DFT (r2SCAN) predicts that BaCu2O4 (space group Fmmm, #69) (temperature: 300) has a largest principal value of the r2SCAN BTE lattice thermal conductivity tensor at room temperature of 31.97 W/(m K), an average LTC at room temperature excluding isotope scattering, from r2SCAN Boltzmann transport calculations of 14.29 W/(m K), a Γ_4ph/Γ_total of heat-carrying phonons at room temperature (r2SCAN, BTE) of 10.3 %, a thermal-conductivity-weighted median phonon mean free path at room temperature from r2SCAN BTE calculations of 18.2 nm, a κph,a (300 K, r2SCAN BTE) of 31.97 W/(m K) and a lattice thermal conductivity along the b axis at room temperature (BTE, r2SCAN) of 4.05 W/(m K).
r2SCAN+rVV10 gives Sr4SiAs4 (space group P-43n, #218) a largest principal value of the r2SCAN BTE lattice thermal conductivity tensor at room temperature of 2.24 W/(m K).
DFT (r2SCAN) gives Li2CuVS4 (space group P222) (temperature: 300) a largest principal value of the r2SCAN BTE lattice thermal conductivity tensor at room temperature of 10.96 W/(m K), an average LTC at room temperature excluding isotope scattering, from r2SCAN Boltzmann transport calculations of 4.92 W/(m K), a Γ_4ph/Γ_total of heat-carrying phonons at room temperature (r2SCAN, BTE) of 23.4 %, a thermal-conductivity-weighted median phonon mean free path at room temperature from r2SCAN BTE calculations of 29.0 nm, a κph,a (300 K, r2SCAN BTE) of 2.07 W/(m K) and a lattice thermal conductivity along the b axis at room temperature (BTE, r2SCAN) of 1.64 W/(m K).
r2SCAN+rVV10 predicts that Cd4BeTe5 (space group I-4) has a largest principal value of the r2SCAN BTE lattice thermal conductivity tensor at room temperature of 3.84 W/(m K).
r2SCAN+rVV10 gives Hf(TeO3)2 (space group P21/c) (temperature: 300) a largest principal value of the r2SCAN BTE lattice thermal conductivity tensor at room temperature of 1.77 W/(m K), an average LTC at room temperature excluding isotope scattering, from r2SCAN Boltzmann transport calculations of 1.50 W/(m K), a Γ_4ph/Γ_total of heat-carrying phonons at room temperature (r2SCAN, BTE) of 18.0 %, a thermal-conductivity-weighted median phonon mean free path at room temperature from r2SCAN BTE calculations of 9.8 nm, a κph,a (300 K, r2SCAN BTE) of 1.64 W/(m K) and a lattice thermal conductivity along the b axis at room temperature (BTE, r2SCAN) of 1.59 W/(m K).
DFT (r2SCAN) gives YScTe3Se (space group P-1) (temperature: 300) a largest principal value of the r2SCAN BTE lattice thermal conductivity tensor at room temperature of 1.11 W/(m K), an average LTC at room temperature excluding isotope scattering, from r2SCAN Boltzmann transport calculations of 0.96 W/(m K), a Γ_4ph/Γ_total of heat-carrying phonons at room temperature (r2SCAN, BTE) of 9.8 %, a thermal-conductivity-weighted median phonon mean free path at room temperature from r2SCAN BTE calculations of 16.9 nm, a κph,a (300 K, r2SCAN BTE) of 1.02 W/(m K) and a lattice thermal conductivity along the b axis at room temperature (BTE, r2SCAN) of 1.02 W/(m K).
In the lab, TiO2 (phase not stated) shows a thermal conductivity of 0.088 W/(cm K) (in the basal plane, 293 K). DFT (r2SCAN) gives TiO2(B) (temperature: 300) a largest principal value of the r2SCAN BTE lattice thermal conductivity tensor at room temperature of 10.74 W/(m K), an average LTC at room temperature excluding isotope scattering, from r2SCAN Boltzmann transport calculations of 8.61 W/(m K), a Γ_4ph/Γ_total of heat-carrying phonons at room temperature (r2SCAN, BTE) of 8.3 %, a thermal-conductivity-weighted median phonon mean free path at room temperature from r2SCAN BTE calculations of 46.6 nm, a κph,a (300 K, r2SCAN BTE) of 7.78 W/(m K) and a lattice thermal conductivity along the b axis at room temperature (BTE, r2SCAN) of 10.74 W/(m K).
DFT (r2SCAN) predicts that chalcopyrite BeSiN2 (space group I-42d, #122) (temperature: 300, grain: 20) has a largest principal value of the r2SCAN BTE lattice thermal conductivity tensor at room temperature of 205.09 W/(m K), an average LTC at room temperature excluding isotope scattering, from r2SCAN Boltzmann transport calculations of 187.55 W/(m K), a Γ_4ph/Γ_total of heat-carrying phonons at room temperature (r2SCAN, BTE) of 2.1 %, a thermal-conductivity-weighted median phonon mean free path at room temperature from r2SCAN BTE calculations of 179.5 nm, a κph,a (300 K, r2SCAN BTE) of 166.64 W/(m K) and a lattice thermal conductivity along the b axis at room temperature (BTE, r2SCAN) of 166.64 W/(m K).
r2SCAN+rVV10 predicts that ordered SnSe0.5S0.5 (space group Pmn21, #31) (temperature: 300) has a largest principal value of the r2SCAN BTE lattice thermal conductivity tensor at room temperature of 3.03 W/(m K), an average LTC at room temperature excluding isotope scattering, from r2SCAN Boltzmann transport calculations of 1.77 W/(m K), a Γ_4ph/Γ_total of heat-carrying phonons at room temperature (r2SCAN, BTE) of 12.2 %, a thermal-conductivity-weighted median phonon mean free path at room temperature from r2SCAN BTE calculations of 12.2 nm, a κph,a (300 K, r2SCAN BTE) of 3.03 W/(m K) and a lattice thermal conductivity along the b axis at room temperature (BTE, r2SCAN) of 0.71 W/(m K).
DFT (r2SCAN) predicts that K5Na2LiSi8 (space group P212121) has a largest principal value of the r2SCAN BTE lattice thermal conductivity tensor at room temperature of 0.54 W/(m K).
r2SCAN+rVV10 predicts that chalcopyrite MgSnAs2 (space group I-42d, #122) has a largest principal value of the r2SCAN BTE lattice thermal conductivity tensor at room temperature of 13.43 W/(m K).
r2SCAN+rVV10 predicts that ordered Mg0.8Zn0.2Se (space group R3m, #160) has a largest principal value of the r2SCAN BTE lattice thermal conductivity tensor at room temperature of 15.03 W/(m K).